First-principles data

formula & system & functional & remark & NQCC C_Q for ¹⁷O [MHz] \\
\hline
amorphous In-Ga-Zn oxide (In:Ga:Zn = 4:2:3) & O atom (bonded to 1 In, 1 Ga and 2 Zn; 3.86 Å from the defect) at interstitial H (charge -1; as a hydroxyl; nearest metals Zn at 2.3 Å, Ga at 2.3 Å, Zn at 2.6 Å, Zn at 2.7 Å and In at 2.7 Å) & HSE06 on r2SCAN geometries & such values missed their lab check; a learned potential made the glass; metals trap two of the electrons, and in HSE06 such forms are almost never as stable as charge +1 & 1.99 \\